| Formula | Symmetry | System | Method | Remark | Result |
|---|---|---|---|---|---|
| L12 Pt3Sn | Pm-3m | - | WC | - | density of states within about 0.2 eV of the Fermi level 0.309 states/eV per atom; mean Fermi velocity 3.033 10⁵ m/s |
| C7H9NO2S | P1 | at 2 GPa | PET-OMAD-S+D3(BJ) (machine-learned potential) | - | lowest optical phonon at the zone centre (negative if imaginary) 51.20 cm⁻¹ |
| monoclinic As4MgSn2Zn | C2 | - | r2SCAN0 | - | theoretical band gap 1.8 eV |
| hexagonal Ag3Co12Pd | P-6m2 | - | MACE-MPA-0 (machine-learned potential) | - | shear modulus (Hill average) 67.60 GPa; Young's modulus (Hill average) 177.8 GPa; elastic constant C11 281.7 GPa; elastic constant C12 136.6 GPa; elastic constant C13 82.30 GPa; elastic constant C33 283.4 GPa |
| orthorhombic Al2Fe3Mn | Cmmm | at p = 4 GPa | GGA-PBEsol | - | lattice constant a 3.982 Å; lattice constant b 11.89 Å; lattice constant c 2.781 Å; density 6.973 g/cm³; mean distance to the nearest neighbour 2.393 Å; shortest distance from Mn to its first shell of neighbours 2.365 Å |
| monoclinic ClI | P2_1/c | - | r2SCAN+rVV10 | - | theoretical band gap 0.0 eV |
| monoclinic MoSe8Ti2Zr | C2/m | -1.5% equibiaxial strain in (100) | HSE | - | net moment 0.2 μB per atom |
| rhombohedral CSiWZr | R3m | - | RPA@r2SCAN | - | energy of formation -0.3 eV per atom |
| GdAgO2 | P63/mmc | - | r²SCAN | - | volume 17 Å³ per atom |
| tetragonal Cl5NbRb2Se | I4mm | - | DFT-LDA | doubtful | mean electron mass 1.84 electron masses |
| C4H4Cl2HgN2 | C2/c | - | r2SCAN+D3(BJ) | - | mean distance from the Cl site to its 10 nearest neighbours 3.002 Å |
| rhombohedral INaO2Sr2 | R-3m | - | MGGAC | - | hole mass (harmonic mean over directions) 0.684 m_e |